Calculated properties

We ran PW91 on ordered Sn$_{0.2}$Si$_{0.8}$C [R3m, #160] (remark: doubtful: it includes the strain energy of another functional's geometry) and found that its formation energy per atom is 0.1 eV/atom. When ZnAl [R$\bar{3}$m, #166] (in the unit cell of CdAl) is calculated with DFT-PBE (remark: without LO-TO splitting), the highest Γ-point phonon frequency is 95 cm-1. When Ag3Cu3Sn2 [Pm] (+1.5% uniaxial strain along [010], other dimensions held) is calculated with PET-OMAD-S (machine-learned potential), the energy relative to the unstrained structure is 1.670 meV per atom and the axial stress under uniaxial loading (tensile positive) is 2.100 GPa. We ran DFT-PBEsol on Ca$_2$FeSbO$_6$ [P2$_1$/m, #11] (pressurized to 4.5 GPa) (remark: not the ground state) and found that its average DOS within approximately ±0.4 eV of the Fermi level is 0.187 states/eV per atom, its spin polarization around the Fermi energy is -47.99 % and its highest spin moment of any atom is 3.541 μ_B. When HfCrN$_2$ [P3m1, #156] (in the unit cell of HfWN$_2$) is calculated with DFT-PBE, the average DOS within approximately ±0.2 eV of the Fermi level is 0.716 states/eV per atom, the mean carrier speed at the Fermi energy is 2.627 10⁵ m/s, the spin polarization around the Fermi energy is -39.68 % and the highest spin moment of any atom is 2.726 μ_B. When CSi2O6 [C2] is calculated with DFT-PBE, the formation energy per atom is -2.1 eV/atom. When Mg$_2$CdZnO$_4$ [P4/mmm, #123] is calculated with r²SCAN+rVV10, the volume is 11 Å³ per atom. We ran DFT (LDA) on InNbO$_4$ [Cmmm, #65] (+1% (001) biaxial strain) and found that its calculated direct band gap is 1.857 eV. We ran DFT-r2SCAN on TaNbWC$_3$ [I4mm, #107] and found that its calculated bandgap is 0.0 eV. When ordered Ta$_{0.75}$Nb$_{0.25}$Ru [I4/mmm, #139] is calculated with DFT-PBE, the average DOS within approximately ±0.2 eV of the Fermi level is 0.872 states/eV per atom. We ran DFT-PBEsol on BaSrHgAs$_2$ [P3m1, #156] and found that its volume is 30 Å³ per atom. We ran DFT-PBE on rock-salt ScN [Fm$\bar{3}$m, #225] (-1% (001) biaxial strain) and found that its lowest Γ-point phonon frequency excluding acoustic modes (imaginary reported as negative) is 262.1 cm-1.